{"formula": "amorphous SiO2 with 4.1 OH per nm²", "case": "reaction O-H* + Ru(EtCp)2 → O-Ru(EtCp)* + EtCpH (Ru(EtCp)2 = bis(ethylcyclopentadienyl)ruthenium) at a full inhibitor layer of methanesulfonic acid (bound by MeSO3H + OH* → CH3SO3* + H2O; 3.4 per nm²), less one molecule per cell,, 1.45 nm² cell", "xc": "optB88-vdW//r2SCAN+rVV10", "remark": "not checked against measurements; from a constrained structure, not a true saddle; one patch of a glass that a learned potential made; the slab has a lower form", "transition-state energy (relative to the separated reactants) [eV]": 1.65, "activation barrier (from the adsorbed state) [eV]": 2.80}
{"formula": "bare Mo(110)", "case": "reaction [C8H17S]* + Mo(CO)6 → [C8H17S]Mo(CO)5* + CO at a full inhibitor layer of 1-octanethiol (bound by OctSH → C8H17S* + ½ H2; 5.9 per nm²), less one molecule per cell,, 1.54 nm² cell", "xc": "optB88-vdW//r2SCAN+rVV10", "remark": "not checked against measurements; a structure isn't fully relaxed; from a constrained structure, not a true saddle; the reference layer relaxed to a lower form", "transition-state energy (relative to the separated reactants) [eV]": 2.85, "activation barrier (from the adsorbed state) [eV]": 3.33}
{"formula": "clean TiN(100) surface", "case": "reaction [C5H4N]* + RuCp2 → C5H5* + [C5H4N]Ru(C5H5)* (RuCp2 = bis(cyclopentadienyl)ruthenium) at a full inhibitor layer of pyridine (bound by pyridine → C5H4N* + ½ H2; 4.5 per nm²), less one molecule per cell,, lateral cell area: 1.78 nm²", "xc": "optB88-vdW//r2SCAN+rVV10", "remark": "not checked against measurements; a structure isn't fully relaxed; from a constrained structure, not a true saddle", "transition-state energy (relative to the separated reactants) [eV]": 5.88, "activation barrier (from the adsorbed state) [eV]": 6.60}
{"formula": "hydroxylated m-HfO2(-111) (2.3 terminal OH/nm², 2.3 bridging OH/nm²)", "case": "reaction aniline → NHPh* + H* (by N-H scission), lateral cell area: 1.31 nm²", "xc": "HSE06-D3(BJ)//r2SCAN+rVV10", "remark": "r2SCAN+rVV10 missed its lab check on barriers; the reference surface relaxed to a lower form; the surface rearranged as it relaxed", "transition-state energy (relative to the separated reactants) [eV]": -0.89}
{"formula": "bare Ru(0001)", "case": "reaction HfCp2Cl2 → Hf(C5H5)2Cl* + Cl* (HfCp2Cl2 = dichlorobis(cyclopentadienyl)hafnium) at a full inhibitor layer of acetic acid (bound by AcOH → C2H3O2* + ½ H2; 7.6 per nm²), 1.57 nm² cell", "xc": "r2SCAN+rVV10", "remark": "not checked against measurements; a surface atom is drawn up, over an unknown barrier; an inhibitor lifts off the surface, over an unknown barrier; from a constrained structure, not a true saddle; includes a rearrangement of the surface; the inhibitors move aside, over an unknown barrier", "transition-state energy (relative to the separated reactants) [eV]": 3.93, "activation barrier (from the adsorbed state) [eV]": 4.40, "shift of the transition-state energy by the inhibitor (inhibited less uninhibited surface, each at its best site) [eV]": 6.18}
{"formula": "amorphous Si3N4 with surface densities of 4.3 NH2 and 4.3 NH per nm²", "case": "reaction [C4H10N]H* + Ru(EtCp)2 → [C4H10N]Ru(EtCp)* + EtCpH (Ru(EtCp)2 = bis(ethylcyclopentadienyl)ruthenium) at a full inhibitor layer of butylamine (bound by BuNH2 → C4H11N*; 1.7 per nm²), lateral cell area: 1.16 nm²", "xc": "ωB97M-V//r2SCAN+rVV10", "remark": "not checked against measurements; a spectator ligand has slipped on or left its metal; an unconfirmed saddle; its edge-sharing tetrahedra may be unusually reactive; one patch of a glass that a learned potential made; other bonds change too; the slab has a lower form", "transition-state energy (relative to the separated reactants) [eV]": 2.98, "activation barrier (from the adsorbed state) [eV]": 4.27}
{"formula": "a-Al2O3 with a surface OH coverage of 7.2 per nm²", "case": "reaction O-H* + Hf(MeCp)2Me2 → O-Hf(MeCp)Me2* + MeCpH (Hf(MeCp)2Me2 = dimethylbis(methylcyclopentadienyl)hafnium), lateral cell area: 2.22 nm²", "xc": "r2SCAN+rVV10", "remark": "this method missed its lab check on barriers; one patch of a glass that a learned potential made; the slab has a lower form", "transition-state energy (relative to the separated reactants) [eV]": -0.20}
{"formula": "bare W(110)", "case": "reaction Hf(OtBu)4 → Hf(OtBu)3* + OtBu* (Hf(OtBu)4 = tetrakis(tert-butoxo)hafnium) at a full inhibitor layer of acetic acid (bound by AcOH → C2H3O2* + ½ H2; 7.4 per nm²), 1.48 nm² cell", "xc": "r2SCAN+rVV10", "remark": "not checked against measurements; a surface atom is drawn up, over an unknown barrier; from a constrained structure, not a true saddle; the inhibitors move aside, over an unknown barrier", "transition-state energy (relative to the separated reactants) [eV]": 7.73, "activation barrier (from the adsorbed state) [eV]": 8.48, "shift of the transition-state energy by the inhibitor (inhibited less uninhibited surface, each at its best site) [eV]": 10.64}